{"formula": "the reaction 2 Ru(acac)3(g) + 21/2 [AlH(CH3)2]2(g) → Ru2Al3(s) + 4 AlH2(acac)(g) + 14 Al(CH3)3(g) + 2 Hacac(g) + 11/2 H2(g)", "case": "Hacac: acetylacetone (enol), acac: acetylacetonate", "xc": "rev-vdW-DF2", "remark": "this method missed its lab check, putting depositions too far uphill", "ΔE_elec of reaction [eV]": -3.19, "reaction free energy ΔG(T = 200 °C, p_i = 1 bar for each gas) [eV]": -13.64, "reaction free energy ΔG(T = 300 °C, p_i = 1 bar for each gas) [eV]": -15.64, "reaction free energy ΔG(T = 400 °C, p_i = 1 bar for each gas) [eV]": -17.63}
{"formula": "a free-standing (001) film of 2 cation layers cut from tetragonal (P42/nmc) HfO2", "case": "indexed on a 3.6 × 3.6 × 5.2 Å cell, with 2 H2O taken up on each face per 25 Å² cell", "xc": "r2SCAN+rVV10", "remark": "not checked against measurements; the film left that phase as it relaxed, and what it became depends on the search", "expansion (+) or contraction (−) of the 1–2 cation layer spacing relative to bulk (numbering starts at the outermost layer, both faces averaged) [%]": -1.9}
{"formula": "amorphous oxide with a metal composition of In:Ga:Zn = 5:1:6", "case": "In atom (bonded to 5 O; 2.60 Å from the defect) at interstitial H (charge -1; as a hydroxyl; nearest metals In at 2.6 Å, Zn at 2.6 Å, In at 2.7 Å, Zn at 2.7 Å and In at 2.8 Å)", "xc": "r²SCAN", "remark": "such values missed their lab check, which had only other elements; a learned potential made the glass; the structure isn't a minimum in HSE06; it may ionize in a larger cell; metals trap two of the electrons, and in HSE06 such forms are almost never as stable as charge +1; the sign means little, as η is near 1", "¹¹⁵In nuclear quadrupole coupling constant (C_Q) [MHz]": 279, "asymmetry parameter η of the electric field gradient tensor": 0.90}
{"formula": "alpha-quartz silicon(IV) oxide", "case": "P incorporated on the Si sublattice neighboring B incorporated on the Si sublattice, charge +1, spin 1/2, about C1 symmetry, nucleus: O with 2 Si at 1.59 to 1.62 Å, 2.64 Å from the atom with the most spin", "xc": "DD-PBE0 on HSE06 geometries", "¹⁷O isotropic hyperfine coupling constant [MHz]": -3.53, "electron–nuclear dipolar coupling constant T for ¹⁷O (A∥ = A_iso + 2T) [MHz]": -4.36, "e²qQ/h for ¹⁷O [MHz]": -5.85, "spin-up minus spin-down electron count in the atom's Voronoi cell [electrons]": 0.021}
{"formula": "YRh3C", "sg": "Pm-3m, cubic", "case": "DFT-r2SCAN optimised crystal structure", "xc": "HSE06", "G/A (ballistic) across (001) [×10¹⁵ S/m²]": 0.108, "G/A (ballistic) across (110) [×10¹⁵ S/m²]": 0.0948, "G/A (ballistic) across (111) [×10¹⁵ S/m²]": 0.0954}
{"formula": "wurtzite gallium mononitride", "case": "interstitial W atom, in the most stable geometry along its diffusion pathway", "xc": "GGA-PBEsol", "remark": "not checked against measurements", "relaxation volume at charge +3, Fermi level at the top of the valence band [Å3]": 21.9, "ΔV_rel (q = +3, E_F = E_C) [Å3]": 38.7}
{"formula": "monoclinic (P21/c) ZrO2 with Y on 12.5% of the cation sites and compensating vacancies on 3.12% of the O sites", "case": "clamped to the polar phase's (111) plane at +2% biaxial strain, in its own lowest orientation, one quasi-random Zr28Y4O62 cell", "xc": "r2SCAN+rVV10", "volume per cation site [Å3]": 34.77, "mean biaxial stress (tension positive) [GPa]": -1.4}
{"formula": "reaction MoO2(acac)2* + O* → MoO2(CH3C(O)CC(CH3)O)(acac)* + OH* on Mo(110)", "case": "acac: acetylacetonate", "xc": "harmonic transition-state theory on rev-vdW-DF2", "remark": "this method missed its lab check on barriers", "log10 of the forward rate constant in s⁻¹ at 200 °C, per site at unit coverages": 2.1, "log10 of the forward rate constant in s⁻¹ at 300 °C, per site at unit coverages": 4.0, "log10 of the forward rate constant in s⁻¹ at 400 °C, per site at unit coverages": 5.3}